Calculated properties

PBEsol0 gives F₃LiMoNa₂O₃ in R3 (remark: doubtful: the cell and its end members may not have kept one structure) a formation energy referenced to the R3 phases of Na₃MoO₃F₃ and Li₃MoO₃F₃ of 8.818 meV per atom.